DFT results

DFT-LDA gives ZrTiSe4 (No. 119) ((001)-plane biaxial strain: +1.5%) a cell length a of 5.221 Å, a unit cell dimension c of 10.22 Å, a density of 5.426 g/cc, an avg. NN distance r_NN of 2.556 Å, a min. Zr–1NN distance of 2.611 Å and a maximum distance from Zr to its first-shell neighbors of 2.618 Å.